At the rev-vdW-DF2 level, the band of the antisymmetric deformation of CH3 bonded to Si (2 modes per cell) at the reacting site after the step SiH3CH3(g) → SiH2CH3* + H* (at the two atoms of one dimer (bare Si and bare Si)) on clean Si₀.₅Ge₀.₅(001)-2×1 slab (2.5 nm² surface cell) (remark: the product may have lower forms) shows an intensity-weighted ⟨ν̃_harm⟩ of 1400 1/cm.
At the r2SCAN+rVV10//rev-vdW-DF2 level, the reaction [CuI]3(g) → 3 CuI(s) (remark: this method missed its lab check, putting depositions too far uphill) shows a ΔE_elec of reaction of -2.12 eV, a ΔG_rxn (200 °C, each gas at 1 bar) of -1.21 eV, a ΔG_rxn (300 °C, each gas at 1 bar) of -1.03 eV and a ΔG_rxn (400 °C, each gas at 1 bar) of -0.86 eV.
At the r2SCAN level, the germanium-zinc pair (GeGa–ZnGa) in wurtzite GaN (most favourable atomic arrangement for each defect charge) (remark: not checked against measurements) shows a V_rel (q = 0) of 0.4 Å3, a dE_f/dε for biaxial strain in the (001) plane, tension positive, q = 0 of -8 meV/%, a lowest slope of formation energy vs. tensile strain among defect orientations, uniaxial stress along [100], charge 0 of -7 meV/% and a strain derivative of the defect formation energy for uniaxial stress along [100] (tensile strain positive), charge state 0, maximum over defect orientations of -1 meV/%.
According to PBEsol ΔSCF on HSE06 geometries, an N atom (bonded to 4 Si at 1.75 to 1.93 Å; 2.1 Å from the defect's centre; 4.2 Å into the amorphous Si3N4 from the interface at the N face (000-1) of Al0.25Ga0.75N) at an N vacancy (charge +1; 4.0 Å into the amorphous Si3N4 from the interface at the N face (000-1) of Al0.25Ga0.75N) in a stack of Si3N4 on the polar faces of Al0.25Ga0.75N (remark: atoms' shifts narrowly missed their lab check; one small model of the interface; includes this model's interface dipole) has a ΔEB(N 1s) with respect to the mean EB inside the Al₀.₂₅Ga₀.₇₅N without the defect of 1.60 eV, an initial-state N 1s CLS vs. the mean line of the defect-free Al₀.₂₅Ga₀.₇₅N interior of 1.10 eV and a final-state contribution to the N 1s binding-energy shift relative to the mean line inside defect-free Al₀.₂₅Ga₀.₇₅N of 0.50 eV.
At the r2SCAN with HSE06 band edges level, substitutional cerium on the hafnium site (CeHf) in ordered Hf₀.₅Zr₀.₅O₂ (space group P1̄) (ordered alloy) (remark: not checked against measurements) shows a ZPL (h⁺ capture at q = -1) of 3.74 eV, a relaxation energy E_rel (hole capture, initial charge -1) of 0.90 eV, a mean energy of the phonons coupled to hole capture by a centre of charge -1 of 77 meV, a lower-bound estimate of the Huang–Rhys parameter S for hole trapping in charge state -1 of 11.6, a classical barrier height Eb for nonradiative h⁺ capture at q = -1 of 2.27 eV and a PL FWHM (300 K, hole capture, initial charge -1) of 0.65 eV.
According to HSE06 (partly with r2SCAN force constants) + T-matrix and Boltzmann transport, Br substituting for As in InAs (defects of charge +2 at 1 × 10²⁰ cm⁻³, no scattering by free electrons or holes) (remark: the same calculation in r2SCAN missed its lab check on dopants that give free carriers; the defect's scattering is probably a little low) has a thermal conductivity (lattice part, 200 K) of 18.7 W/(m K), a thermal conductivity (lattice part, 400 K) of 10.8 W/(m K) and a thermal conductivity (lattice part, 600 K) of 7.58 W/(m K).
According to HSE06, the magnesium-vacancy pair (MgB–VB) in cubic BN (space group F4̄3m) (q = -1, S = 1/2, approximately C1 symmetry) (remark: the ground state is unsure) has an integrated spin density summed over all B sites of -0.01 electrons, an integrated spin density summed over all Mg sites of 0.00 electrons and an integrated spin density summed over all N sites of 1.02 electrons.
According to PBEsol on rescaled r2SCAN geometries, a free-standing 0.42 nm thick (110) film of Al3Zr (space group I4/mmm) (D023 structure, 3 atomic layers, both faces Al-terminated) (remark: this method missed its lab check on elements' work functions; partly reconstructed from the ideal cut) has a Φ of 4.35 eV.
According to HSE06 (partly with r2SCAN force constants) + T-matrix and Boltzmann transport, substitutional iron on the carbon site (FeC) in 3C-SiC (space group F4̄3m) (q = +3, spin moment 3 μB, Fe relaxed off-site into an interstitial-vacancy-like configuration, defect density 1e20 cm⁻³, T = 300 K, RTA without phonon-carrier scattering) (remark: the same calculation in r2SCAN missed its lab check on dopants that give free carriers; the defect's scattering is probably a little low; leaves out scattering by the defect's spin or reorientation; may not be converged in the phonon mesh; from a small supercell, whose images affect the defect strongly) has a ν at 50% cumulative κL of 1.9 THz and a mean free path below which phonons carry 50% of the heat of 4000 nm.
At the HSE06-D3(BJ) level, the band of the O-H stretch of weakly hydrogen-bonded OH bonded to Si (the 2nd highest in wavenumber of 3 such; one mode per cell) at the reacting site after the step O-H* + HfI4 → O-HfI3* + HI on α-cristobalite SiO₂(101) with a single-silanol density of 4.9 nm⁻² (1.6 nm² surface cell) (remark: the product may have lower forms) shows a bond length averaged over the stretching bonds of 0.962 angstrom.
According to r2SCAN, the carbon-magnesium pair (CO–MgHf) in orthorhombic HfO₂ (space group Pca2₁) (net charge +1, oxygen site of coordination number 3, defect symmetry C1) has an average C–O bond length over 2 bonds to the defect C of 1.408 angstrom and a net μ_spin of 1 μ_B.
According to PBEsol ΔSCF on r2SCAN+rVV10 geometries, a C atom (in CH3; bonded to 3 H, and to 3 W of the surface; one of 2 alike) of the adsorbed product of the step AlMe2* → AlMe* + Me* (earlier: AlMe3 monomer dissociates at its bond to Me) on uncovered (110) face of tungsten (surface concentration Γ = 0.88 nm⁻²) (remark: not checked against measurements; the product may have lower forms) has a ΔBE(C 1s) vs. C bonded to 3 H and Al in AlMe3(g) (adsorbate-free surface work function added) of -0.07 eV.
According to HSE06, substitutional strontium on the zirconium site (SrZr) in baddeleyite (ZrO₂) (M_tot = 1 μ_B at q = -1, M_tot = 0 μ_B at q = -2) (remark: one charge is never the lowest (negative U); such values missed their lab check) has an effective vibrational energy ħΩ of the charge -1 state along the -1/-2 configuration coordinate of 34 meV, a structural relaxation energy of the q = -2 state from the atomic positions of the q = -1 state of 1.67 eV, a Huang–Rhys factor S for relaxation in charge state -2 from the geometry of charge state -1 of 43, an effective vibrational energy ħΩ of the charge -2 state along the -1/-2 configuration coordinate of 35 meV and a PL FWHM (0 K, electron capture, initial charge -1) of 0.67 eV.
At the r2SCAN level, an O atom (bonded to 3 In; 2.68 Å from the defect) at an O vacancy holding one H (charge +1; as H on metal; the missing O was bonded to 4 In; nearest metals In at 1.9 Å, In at 2.4 Å, In at 2.4 Å, In at 2.8 Å and Zn at 3.5 Å) in amorphous In-Zn oxide (In:Zn = 2:1) (remark: such values missed their lab check; a learned potential made the glass) shows a ¹⁷O quadrupole coupling constant (C_Q) of 4.25 MHz and an electric field gradient asymmetry parameter of 0.12.
According to rev-vdW-DF2, 3-atom gold cluster on the (111) surface of silicon, each top Si atom capped by one H (lowest-energy motif found, surface reactions not excluded) (remark: the same calculation in r2SCAN+rVV10 missed its lab check; it reacts with the surface, and a lower structure may well be missing) has a binding energy per atom relative to isolated adatoms (positive = bound) of 0.95 eV.
According to r2SCAN, Be on Ga's site next to N on As's site in zinc-blende GaAs (space group F-43m) (charge -1) (remark: such values missed their lab check, which had only other elements; one k-point can split like atoms by about 0.3 eV) has a Ga 2p ΔBE (initial state, defective minus perfect crystal, 3-atom average at 2.5 Å from the defect center) of 0.25 eV and a Ga 2p ΔBE (initial state, defective minus perfect crystal, 5-atom average at 4.2 Å from the defect center) of -0.35 eV.
At the rev-vdW-DF2 level, Al(hfac) adsorbed on Al/Cu-terminated θ-CuAl2(101) (hfac: hexafluoroacetylacetonate) shows a net Bader charge of the adsorbate of -0.81 e, a ΔΦ (after minus before adsorption) at one adsorbate per 1.88 nm² of 0.47 eV and a highest unscaled harmonic adsorbate frequency ω_max of 3099 1/cm.
According to HSE06 on r2SCAN geometries, an O atom (bonded to 3 Ga; 3.11 Å from the defect) at interstitial H (charge -1; as a hydroxyl; nearest metals Ga at 2.4 Å, Ga at 2.6 Å, Ga at 2.7 Å, Ga at 2.7 Å and Ga at 2.8 Å) in amorphous oxide of In and Ga in the atomic ratio 1:5 (remark: such values missed their lab check; a learned potential made the glass; metals trap two of the electrons, and in HSE06 such forms are almost never as stable as charge +1) has a ¹⁷O quadrupole coupling constant (C_Q) of 5.63 MHz.
According to r2SCAN+rVV10, the reaction N-H* + SiMe4 → N-SiMe3* + CH4 (first ligand exchange) on β-Si3N4(0001) with 6.0 NH2 and 6.0 NH per nm² (1.50 nm² cell) has a ZPE contribution to Ea (from the adsorbed state) of -0.10 eV, a ΔZPE‡ relative to the separated reactants of -0.10 eV, a zero-point energy correction to the adsorption energy before reaction of 0.00 eV and a zero-point contribution to the reaction energy, with reactants and products each at infinite separation of -0.06 eV.
According to rev-vdW-DF2, the surface reaction Ta(CH₃O)₅(NH₂)* → Ta(CH₃O)₄(NH₂)* + CH₃O* on the N termination of ε-phase TaN(101̄1) (remark: this method puts whole depositions too far uphill; a bond is so stretched that an adsorbate may be little more than its pieces) has a surface reaction energy ΔE, each adsorbate in its own cell of -2.09 eV.
At the r2SCAN level, a Zn atom (bonded to 4 O; to 5 O without the defect; 2.27 Å from the defect) at an O vacancy (charge 0; the missing O was bonded to 2 Ga and 1 Zn; nearest metals Ga at 1.4 Å, Ga at 1.6 Å, Zn at 2.3 Å, Ga at 2.8 Å and Ga at 3.2 Å) in amorphous oxide of Ga and Zn in the atomic ratio 5:1 (remark: such values missed their lab check; a learned potential made the glass) shows a nuclear quadrupole coupling constant C_Q of ⁶⁷Zn of 24.1 MHz and an electric field gradient asymmetry parameter of 0.09.
At the optB86b-vdW on r2SCAN geometries level, Rh migration by the vacancy mechanism in TiSi (space group Pnma) (on Si's site, paired with a vacancy of Si, axes b < c < a) (remark: not checked against measurements) shows a binding energy of the solute–vacancy pair (positive values mean binding) of 0.29 eV.
At the harmonic transition-state theory on r2SCAN+rVV10//rev-vdW-DF2 level, the dissociation of adsorbed CHCHCHCHC into adsorbed CCHCHCHC and H on Pt(111) (remark: the same calculation in rev-vdW-DF2 missed its lab check on barriers) shows a decadic logarithm of the forward rate coefficient in s⁻¹ at 200 °C of 8.8, a decadic logarithm of the forward rate coefficient in s⁻¹ at 300 °C of 9.7, a decadic logarithm of the forward rate coefficient in s⁻¹ at 400 °C of 10.3 and a log10 of the reverse rate constant in s⁻¹ at 300 °C, per site at unit coverages of 6.4.
According to B3LYP-D4/C-PCM, the intermediate in the aqueous cleavage of the W-O bond of WO2(OH)-OWO2OH (a cluster model of WO3) by HO2⁻ (keeping its O-O bond) (3 further explicit waters, etchant at 1 mol/L, a path on which the metal first binds the new group; at this point: with the bond whole and a new group other than water on the metal) has an interatomic distance r(W-O) for the bond to the departing group of 1.935 angstrom.
According to rev-vdW-DF2, a single sulfur adatom supported on monolayer HfS₂ in the 1T phase (remark: the same calculation in r2SCAN+rVV10 missed its lab check on barriers) has a surface migration energy by the hopping mechanism, easiest direction of 0.549 eV.
According to RPBE//r2SCAN+rVV10, a neutral Si atom on P's site in H-terminated GaP(001)-(2×2) (one hydrogen atom per dimer, 1.18 nm² surface cell) (remark: r2SCAN+rVV10 missed its lab check) has a segregation energy from the ninth atomic layer to the top atomic layer (a covered site) (negative if favourable) of -0.97 eV, a segregation energy from the ninth atomic layer to the top atomic layer (a threefold site next to one anion) (negative if favourable) of -0.39 eV, a segregation energy, atomic layer 9 → atomic layer 3 (negative values favor segregation) of -0.52 eV, a ΔE(9→5) for segregation between atomic layers (negative if favourable) of -0.04 eV and a seventh-layer segregation energy relative to the ninth atomic layer (negative if favorable) of -0.07 eV.
At the transition-state theory on PBEsol with r2SCAN+rVV10's prefactor level, a Si adatom on Au(111) (remark: the same calculation in r2SCAN+rVV10 missed its lab check on barriers) shows a single-path hopping rate in the most favourable direction at 25 °C of 3e+09 s⁻¹, a single-path hopping rate in the most favourable direction at 100 °C of 1.3e+10 s⁻¹, a single-path hopping rate in the most favourable direction at 250 °C of 7.4e+10 s⁻¹ and a single-path hopping rate in the most favourable direction at 400 °C of 1.9e+11 s⁻¹.
At the transition-state theory on RPBE with r2SCAN+rVV10's prefactor level, a Sn adatom on Ag(100) (remark: the same calculation in r2SCAN+rVV10 missed its lab check on barriers) shows a single-path hopping rate in the most favourable direction at 25 °C of 3100 s⁻¹, a single-path hopping rate in the most favourable direction at 100 °C of 190000 s⁻¹, a single-path hopping rate in the most favourable direction at 250 °C of 2e+07 s⁻¹ and a single-path hopping rate in the most favourable direction at 400 °C of 2.7e+08 s⁻¹.
According to CCSD(T)//ωB97X-D3(BJ), the gas-phase dissociative ionization e⁻ + ZnCl2(SMe2) → ZnCl2 + Me2S⁺ + 2 e⁻ (remark: not checked against measurements) has a thermochemical reaction threshold ΔE(0 K) of 9.42 eV.
According to transition-state theory with Eckart tunneling on r2SCAN-D4//ωB97X-D3(BJ), the vapor-phase conversion of TiI₄ and GeH₄ into TiHI₃ and GeH₃I by exchange of ligands (remark: not checked against measurements) has a log10 of the bimolecular rate constant in cm³/(molecule·s) at 100 °C (high-pressure limit) of -30.6, a log10 of the bimolecular rate constant in cm³/(molecule·s) at 200 °C (high-pressure limit) of -26.8, a log10 of the bimolecular rate constant in cm³/(molecule·s) at 300 °C (high-pressure limit) of -24.2 and a log10 of the bimolecular rate constant in cm³/(molecule·s) at 400 °C (high-pressure limit) of -22.4.
According to PBE0-D3(BJ)//ωB97X-D3(BJ), the vapor-phase conversion of GaH(C₂H₅)₂ and SiH₄ into GaH₂(C₂H₅) and SiH₃CH₂CH₃ by exchange of ligands (remark: not checked against measurements) has a H(TS) − H(separated reactants) at 298 K on the singlet (S = 0) surface of 94.0 kJ mol⁻¹.
According to DD-PBE0 on HSE06 geometries, the scandium-vacancy pair (ScAl–VAl) in wurtzite AlN (space group P6₃mc) (charge -2, spin 1/2, about C1 symmetry, nucleus: N with 4 Al at 1.89 to 1.90 Å, 2.89 Å from the atom with the most spin) has a ¹⁴N Fermi contact hyperfine constant of 4.16 MHz, a ¹⁴N anisotropic hyperfine constant b (A∥ = a + 2b) of 2.02 MHz, an e²Qq/h (¹⁴N) of -0.05 MHz and a site spin magnetisation (Voronoi-cell integration) of 0.034 electrons.